{"formula": "amorphous InGaZnO4 (cooled at 270 K/ps)", "case": "Ga atom (neighbours O at 1.82, 1.87 and 1.91 Å; H at 1.55 Å; nearest metal Ga at 3.12 Å; 1.55 Å from the defect) at an O vacancy holding one H (charge -1; as H on metal; the missing O was bonded to 1 In, 1 Ga and 2 Zn; nearest metals Ga at 1.9 Å, Zn at 2.4 Å, Zn at 2.5 Å, In at 2.9 Å and Ga at 3.4 Å)", "xc": "r²SCAN", "remark": "not checked against measurements; a learned potential made the glass; it may ionize in a larger cell; metals trap two of the electrons, and in HSE06 such forms are almost never as stable as charge +1; without the cell's charged background, about 0.2 eV higher per unit of positive charge; with the core hole its sign may differ", "Ga 1s binding energy shift in the initial-state approximation, relative to the Ga mean in the pristine film [eV]": 0.14, "initial-state chemical shift of the Ga 1s XPS binding energy from the same atom's defect-free value [eV]": -0.03}
{"formula": "bare Cu(111) versus amorphous SiO2 with 4.1 OH per nm²", "case": "initial uptake of tetrakis(ethylmethylamido)hafnium after the inhibitor butanethiol (100 Pa; a layer with a one-molecule gap in each cell wherever it stays), precursor at 10 Pa", "xc": "transition-state theory on r2SCAN+rVV10 (no better than guessing on published processes)", "remark": "this method missed its lab check on sticking probabilities; first steps on ideal surfaces, not a film's selectivity; one patch of a glass that a learned potential made; the slab has a lower form; this approach missed its lab check on selectivity; uptake on Cu(111) may be too high; uptake on SiO2 may be too high", "log10 of the uptake selectivity for Cu(111) over SiO2 (ratio of rates) at 150 °C": -28.3, "log10 of the uptake selectivity for Cu(111) over SiO2 (ratio of rates) at 250 °C": -24.4}
{"formula": "amorphous In-Zn oxide (In:Zn = 1:1)", "case": "O atom (bonded to 3 In and 2 Zn at 2.16 to 2.40 Å), defect-free, quenched sample 4", "xc": "HSE06 on r2SCAN geometries", "remark": "such values missed their lab check; a learned potential made the glass; the sign means little, as η is near 1", "¹⁷O quadrupolar coupling constant C_Q [MHz]": -1.87}
{"formula": "gaseous IrBr4", "case": "name: iridium tetrabromide", "xc": "ωB97M-V//ωB97X-D3(BJ)", "contribution of iridium 5d atomic orbitals to the molecular orbital holding the excess electron in the relaxed anion [%]": 63, "contribution of bromine 4p atomic orbitals to the molecular orbital holding the excess electron in the relaxed anion [%]": 36, "root-mean-square radius of the excess electron's orbital at the optimized anion geometry [Å]": 1.9}
{"formula": "bare Ru(0001)", "case": "bis(diethylamino)silane adsorbed on a full inhibitor layer of aniline (bound by aniline → C6H6N* + ½ H2; 1.9 per nm²), 1.57 nm² cell, gas at 10 Pa", "xc": "transition-state theory on optB88-vdW//r2SCAN+rVV10", "remark": "not checked against measurements; with estimated vibrations", "log10 of the equilibrium fractional coverage by the intact molecule at 250 °C, ignoring reactions": 0.0}
{"formula": "AlF2 on Al-terminated Al3Ti(110)", "xc": "rev-vdW-DF2", "shortest Al–Ti bond length between adsorbate and surface [Å]": 2.63, "shortest Al(adsorbate)–Al(surface) bond length [Å]": 2.77, "shortest F–Al bond length between adsorbate and surface [Å]": 1.91, "d_max(Al-F) within the adsorbate [Å]": 1.84}
{"formula": "O vacancy with added N near the amorphous Al2O3/amorphous InGa3Zn2O8 interface", "case": "2.6 Å into the a-InGa3Zn2O8 from interface 1", "xc": "HSE06", "remark": "one site in one model", "total spin magnetization in charge state 0 [Bohr magnetons]": 1, "nearest-neighbor distance of the N atom, to Ga, charge state 0 [Å]": 1.852, "IAO-based partial atomic charge on N at total charge 0 [e]": -0.97, "max. Hirshfeld spin per atom (N, q = 0) [Bohr magnetons]": 0.74}
{"formula": "dissociative electron attachment to gas-phase GaFBr yielding Br⁻ and GaF", "xc": "B2GP-PLYP-D3(BJ)//ωB97X-D3(BJ)", "remark": "not checked against measurements", "thermochemical threshold E_th(0 K) [eV]": -1.88}
{"formula": "Al3Ru2", "sg": "No. 139", "case": "off-center N on Ru's site", "xc": "PBEsol", "remark": "not checked against measurements", "relative formation energy of N (most stable site = 0) under extreme Ru-rich conditions, at which a native defect forms at no energy cost [eV]": 2.22, "relative formation energy of N (most stable site = 0) under extreme Al-rich conditions, at which a native defect forms at no energy cost [eV]": 0.04, "formation energy above that of the most favorable N site, for chemical potentials at the middle of their allowed range [eV]": 1.13}
{"formula": "dissociation of cyclo[CH2CH2CH2CH2CH2CH]* into cyclo[CH2CH2CH2CH2CHCH]* and H* on the Si-terminated (112) surface of tetragonal MoSi2", "xc": "RPBE//rev-vdW-DF2", "reaction barrier measured from the adsorbed reactant [eV]": 1.89}
{"formula": "3-atom copper cluster supported on monolayer HfS2 in the 1T phase", "case": "lowest-energy isomer identified, without surface reaction", "xc": "rev-vdW-DF2", "remark": "the same calculation in r2SCAN+rVV10 missed its lab check; a cluster changed between flat and heaped in this method; the flat form isn't level", "average adatom–adatom binding energy per atom of the cluster, isolated-adatom reference (positive = attractive) [eV]": -0.26, "energy required to detach a single atom from the cluster onto the bare surface as an isolated adatom [eV]": -0.15, "formation energy per atom relative to the bulk metal [eV]": 1.27, "mean adsorption energy per atom relative to free atoms (positive = exothermic) [eV]": 2.33}
{"formula": "zinc blende GaP", "case": "H in an interstitial position, in the lowest-energy configuration along its migration path", "xc": "PBEsol", "remark": "not checked against measurements", "trace of the relaxation volume tensor for q = +1, E_F at the VBM [Å³]": 11.8, "Ω_rel for q = +1 with E_F at the conduction-band minimum [Å³]": 8.4}